Computed values

a parallel bilayer of WS2 in AbA BcB stacking, sites lettered from the bottom, anions in capitals, doped by two symmetric gates, carriers at 300 K, atoms held fixed, steps are vacuum above minus below, each extrapolated to the plane midway between the outermost atoms by rev-vdW-DF2 (remark: the same calculation in r2SCAN+rVV10 missed its lab check) → electrostatic potential step at p = 3×10¹³ cm⁻² -43.4 mV, electrostatic potential step at p = 1×10¹³ cm⁻² -54.3 mV, electrostatic potential step at p = 0.3×10¹³ cm⁻² -58.9 mV, Δφ at zero carrier concentration -61.1 mV, step in electrostatic potential with 0.3×10¹³ excess electrons per cm² -55.0 mV, step in electrostatic potential with 1×10¹³ excess electrons per cm² -43.4 mV
the reaction CNC(CH3)NC* → CNC(CH2)NC* + H* on Ru(0001) by optB88-vdW//rev-vdW-DF2 (remark: not checked against measurements) → energy change of the surface reaction, each species adsorbed on its own 0.24 eV
amorphous ternary oxide containing indium and zinc in a mole ratio of 1 to 1, Zn atom (with a share of the trapped electrons; neighbours O at 1.82, 1.87 and 1.90 Å; nearest metal Zn at 2.89 Å; 3.33 Å from the defect) at an O vacancy (charge 0; the missing O was bonded to 3 In and 1 Zn; nearest metals Zn at 1.8 Å, In at 2.0 Å, In at 2.5 Å, In at 2.7 Å and Zn at 2.8 Å) by HSE06 ΔSCF on r²SCAN geometries (remark: not checked against measurements; a learned potential made the glass) → Zn 2p binding energy relative to the average for zinc in the defect-free film 0.32 eV
α-quartz SiO2 [P3_221], Ga substituting for Si next to N substituting for O, charge 0, spin 1, about C1 symmetry, nucleus: Si with 3 O at 1.59 Å and 1 N at 1.77 Å, 1.77 Å from the atom with the most spin by r²SCAN on HSE06 geometries (remark: the isotropic part lacks core polarization) → ²⁹Si isotropic hyperfine coupling constant 29.9 MHz, silicon-29 dipolar hyperfine coupling constant (A∥ − A_iso)/2 -0.67 MHz
ordered Hf0.5Zr0.5O2 [Pc], Ge substituting for Hf, polar orthorhombic phase, Hf and Zr in alternate (001) planes, charge +1, spin 1/2, about C1 symmetry, nucleus: Zr with 7 O at 2.01 to 2.39 Å, 2.39 Å from the atom with the most spin by r²SCAN on HSE06 geometries (remark: the isotropic part lacks core polarization; in a test radical the isotropic part was over 25% off the all-electron value) → ⁹¹Zr dipolar hyperfine term T (A∥ = a_iso + 2T) -0.43 MHz
a-InGaZnO4 model prepared by cooling at 270 K/ps, O atom (bonded to 1 In, 2 Ga and 1 Zn at 1.91 to 2.42 Å), pristine, quenched model 7 by LAK on r²SCAN geometries (remark: such values missed their lab check; a learned potential made the glass) → ¹⁷O NMR quadrupolar coupling parameter C_Q -2.50 MHz
single Ti atom on freestanding 1H-phase WSe2 monolayer with two Se vacancies on opposite faces at nearest sites by r²SCAN+rVV10 (remark: this method missed its lab check) → E_b at the lowest-energy site, relative to the free atom (positive = bound) 4.36 eV, E_TS − E_free atom for penetration through the sheet -2.02 eV, energy at the most stable site relative to bulk Ti 0.51 eV, ΔE_TS for passing through the sheet (ref. bulk Ti) 2.86 eV, energy at the global minimum site vs. adatom on the pristine sheet -2.82 eV, relative energy of the pass-through transition state (zero: adatom on pristine sheet) -0.47 eV
amorphous Al2O3 with 7.2 F per nm², top Al atom (originally bonded to 2 O and 2 F) carrying 2 PMe3, 1.11 nm² cell by r²SCAN+rVV10 (remark: a state may be metastable; crowded by its periodic images; one patch of a glass that a learned potential made; the surface is metastable, as it has a lower form) → Bader atomic charge of Al 2.50 e, total Bader charge on the ligands 0.20 e, outward displacement of the Al atom 0.29 Å, shortest Al–surface bond length 1.79 Å, number of surface bonds retained by the Al atom 2
an intermediate of the gas-phase ligand exchange MoO2Br2 + AlI3 → MoO2BrI + AlBrI2, singlet, with both the old and the new bonds by ωB97M-V//ωB97X-D3(BJ) (remark: not checked against measurements) → ΔH_298 with respect to the isolated reactants -42.7 kJ mol⁻¹
anatase-phase TiO2 in which 1 Y and 1 P replace Ti atoms in a cell of 8 formula units, Cm symmetry, lowest in energy of the configurations tested, zero-stress cell, axes as in ideal anatase (a ≤ b), single domain at constant strain and 0 K by DFT-LDA (remark: the same calculation in r2SCAN+rVV10 missed its lab check; the anatase cell is partly reconstructed) → mean static dielectric constant ε_0 24.2, ε_a(0) 24.1, static κ along the b axis 32.5, ε_c(0) 15.9
gaseous PtO, name: platinum monoxide by CCSD(T)//ωB97X-D3(BJ) (remark: not checked against measurements) → IP_vert 9.93 eV
SrBi3 [Pm-3m], r2SCAN structure by r²SCAN + spin-orbit coupling (remark: without dispersion, so weakly bound layers or chains may lie too far apart) → G/A (ballistic) across (001) 0.455 ×10¹⁵ S/m², G/A (ballistic) across (110) 0.457 ×10¹⁵ S/m², G/A (ballistic) across (111) 0.468 ×10¹⁵ S/m²